Calculated properties

RbPdIO6 (space group P312) was studied in r2SCAN shifted to the HSE06 gap, where its ordinary-ray index of refraction at a wavelength of 589 nm equals 2.24 and its RI at 589 nm (along c) equals 1.91. MgGeB₂O₆ (space group #148) was studied in r2SCAN shifted to the HSE06 gap, where its ordinary-ray index of refraction at a wavelength of 589 nm equals 1.78 and its RI at 589 nm (along c) equals 1.70. Within r2SCAN+rVV10 shifted to the HSE06 gap, RbKGeSe3 (space group P-1) is found to have an index of refraction at 589 nm along a principal axis tilted 12° from a of 2.15, a refractive index at 589 nm nearly normal to the ac plane of 2.24 and a n(589 nm) at 31° from c of 2.27. Sc₂Te₃ (scandium(III) telluride) (space group #148) was studied in r2SCAN+rVV10 shifted to the HSE06 gap, where its ordinary-ray index of refraction at a wavelength of 589 nm equals 4.24 and its RI at 589 nm (along c) equals 3.20. Within r2SCAN shifted to the HSE06 gap, Rb2PbU3O12 (space group R-3m) is found to have an ordinary-ray index of refraction at a wavelength of 589 nm of 2.10 and a RI at 589 nm (along c) of 2.18. K₂GeTeS₂ (space group #12) was studied in r2SCAN+rVV10 shifted to the HSE06 gap, where its real part of the refractive index for E ∥ b at 589 nm equals 2.06, its index of refraction at 589 nm along a principal axis tilted 50° from a equals 2.19 and its n(589 nm) at 14° from c equals 2.50. Within r2SCAN+rVV10 shifted to the HSE06 gap, Cd₂BaP₂ (space group #164) is found to have an ordinary-ray index of refraction at a wavelength of 589 nm of 3.81 and a RI at 589 nm (along c) of 3.80. Within r2SCAN shifted to the HSE06 gap, HfBaLi₂S₄ (space group #121) is found to have an ordinary-ray index of refraction at a wavelength of 589 nm of 2.23 and a RI at 589 nm (along c) of 2.25. Within r2SCAN shifted to the HSE06 gap, WCa₂SrN₄ (space group #31) is found to have a refractive index along the a axis at 589 nm of 2.30, a real part of the refractive index for E ∥ b at 589 nm of 2.31 and a RI at 589 nm (along c) of 2.28. TiCr₂Rb₂Se₆ (space group #12) was studied in r2SCAN+rVV10 shifted to the HSE06 gap, where its refractive index along the a axis at 589 nm equals 2.83, its real part of the refractive index for E ∥ b at 589 nm equals 2.88 and its refractive index at 589 nm normal to the ab plane equals 2.78. Within r2SCAN shifted to the HSE06 gap, IrY₂CaO₆ (space group #14) is found to have a n(589 nm) at 30° from c of 1.93, a n(589 nm) at 32° from the b axis of 2.06 and an index of refraction at 589 nm approximately perpendicular to the bc-plane of 2.18. Within r2SCAN+rVV10 shifted to the HSE06 gap, AcKS₂ (space group #166) is found to have an ordinary-ray index of refraction at a wavelength of 589 nm of 2.19 and a RI at 589 nm (along c) of 2.07. Within r2SCAN shifted to the HSE06 gap with spin–orbit coupling, FrPbBi (space group Imm2) is found to have a refractive index along the a axis at 589 nm of 3.37, a real part of the refractive index for E ∥ b at 589 nm of 3.34 and a RI at 589 nm (along c) of 3.47. CeSe₂O₆ (space group #14) was studied in r2SCAN shifted to the HSE06 gap, where its refractive index at 589 nm for light polarized nearly perpendicular to the ab plane equals 2.24, its index of refraction at 589 nm along a principal axis tilted 4° from a equals 2.31 and its real part of the refractive index for E ∥ b at 589 nm equals 2.35. Within r2SCAN shifted to the HSE06 gap, β-WLa₂O₆ (space group #19) is found to have a refractive index along the a axis at 589 nm of 2.20, a real part of the refractive index for E ∥ b at 589 nm of 2.18 and a RI at 589 nm (along c) of 2.22. Within r2SCAN shifted to the HSE06 gap, Ag₂SrS₂ (space group #164) is found to have an ordinary-ray index of refraction at a wavelength of 589 nm of 2.65 and a RI at 589 nm (along c) of 2.77.